| compound | space group | lab value | theory | bulk elastic modulus [GPa] |
|---|---|---|---|---|
| zinc-blende CuCl | F-43m | bulk modulus 39.3 GPa (sphalerite) | PET-OMat-S (machine-learned potential) | 52 |